Task: estimate the r2SCAN+D4 result for a neutral Se monovacancy (site 3 of 5) in Be2Zn3Se5 (R3m) (40-atom supercell, referenced to the pure elements).
Answer: formation energy 3.85 eV

Q: What does vdW-DF2 give for a neutral C monovacancy in Mo2C (Pnnm) (24-atom supercell, Mo-rich conditions) (remark: doubtful: it includes the strain energy of another functional's geometry)?
A: The formation energy is 0.12 eV.

Q: What does HSE06 give for a neutral Ti-on-Mg antisite (site 1 of 2) in Mg4Ta3TiN8 (R-3m) (32-atom supercell, referenced to the pure elements) (remark: doubtful: it includes the strain energy of another functional's geometry)?
A: The formation energy is -1.03 eV.

Task: estimate the SCAN result for a neutral O interstitial in HfRhSn (P-62c) (36-atom cell, from the pure elements) (remark: doubtful: it includes the strain energy of another functional's geometry).
Answer: formation energy -3.31 eV